First-principles data

With GW (G₀W₀@HSE06), we obtain for SrCu2SiSe4 (space group I222) a theoretical band gap of 1.43 eV.